Simulation summary

* Pt2Mo-type VNi2 (Immm, orthorhombic), uniaxial ε_[100] = +2%, ε⊥ = 0: r²SCAN DOS within ~0.2 eV of EF 0.873 states/eV per atom, average vF 3.387 10⁵ m/s, ΔE vs. the undeformed cell 4.816 meV/atom, applied uniaxial stress (σ > 0 for tension) 6.514 GPa
* tetragonal Zr2AsN2 (I4/mmm, tetragonal), at p = 2 GPa: LDA DOS within ~0.2 eV of EF 0.342 states/eV per atom
* hexagonal Mg5In (P-62m, hexagonal), -0.75% [0001] uniaxial strain: PBE (remark: doubtful) DOS within ~0.2 eV of EF 0.436 states/eV per atom
* trigonal NbPtP2F2 (P3m1, trigonal), at p = 1.5 GPa: r2SCAN+rVV10 DOS within ~0.2 eV of EF 0.486 states/eV per atom
* orthorhombic Ti3VSi4 (Pmmm, orthorhombic), +3% isotropic strain within the (010) plane: optB86b-vdW (remark: doubtful: the average over energy may be far from the value at the Fermi level itself, and can even change the other way) DOS within ~0.2 eV of EF 0.726 states/eV per atom
* rhombohedral Fe2SbBr (R-3m, rhombohedral): r²SCAN DOS within ~0.2 eV of EF 1.061 states/eV per atom, average vF 2.618 10⁵ m/s, electron spin polarization in an energy window around EF -34.13 %, highest spin moment of any atom 2.929 Bohr magnetons
* face-centered tetragonal indium, at p = 2 GPa: RPBE DOS within ~0.2 eV of EF 0.458 states/eV per atom, average vF 14.64 10⁵ m/s
* NiAl2 (Fm-3m): WC DOS within ~0.2 eV of EF 0.431 states/eV per atom, average vF 8.935 10⁵ m/s
* hexagonal gallium telluride (P63/mmc, hexagonal): LDA (VWN) DOS within ~0.2 eV of EF 0.028 states/eV per atom
* orthorhombic Ba3Al2Si2 (Immm, orthorhombic), +3% isotropic strain within the (100) plane: LDA DOS within ~0.2 eV of EF 0.552 states/eV per atom, ΔE vs. the undeformed cell 13.10 meV/atom, average in-plane normal stress (+ tensile, − compressive) 2.299 GPa
* W3Mn (R-3m): r²SCAN DOS within ~0.2 eV of EF 0.751 states/eV per atom, average vF 4.176 10⁵ m/s, electron spin polarization in an energy window around EF 40.82 %, highest spin moment of any atom 2.582 Bohr magnetons
* monoclinic Hf2ZrMoN4 (P2/m, monoclinic): PBEsol DOS within ~0.2 eV of EF 0.268 states/eV per atom
* Co3Ni (P-6m2): PBEsol DOS within ~0.2 eV of EF 0.979 states/eV per atom, average vF 2.993 10⁵ m/s, electron spin polarization in an energy window around EF -68.49 %, highest spin moment of any atom 1.622 Bohr magnetons, relative energy vs. the P2/m polymorph 5.96 meV/atom
* rhombohedral NaZn4Sb2 (R-3m, rhombohedral): r²SCAN (remark: doubtful) DOS within ~0.2 eV of EF 0.270 states/eV per atom
* monoclinic HfTi3Si4 (Pm, monoclinic), +2.4% [001] uniaxial strain: r²SCAN DOS within ~0.2 eV of EF 0.271 states/eV per atom
* TiNb3Ru4 (P4/mmm), -2.4% biaxial strain in the (001) plane: PBEsol DOS within ~0.2 eV of EF 1.121 states/eV per atom